Simulation summary

Within rev-vdW-DF2, CoCp2 adsorbed on bare Rh(111) (molecularly adsorbed at 1.01 per nm²) (remark: partly dissociated, with a bond stretched by over 18%) is found to have a closest bonding distance of adsorbate Co to surface Rh of 2.41 Å.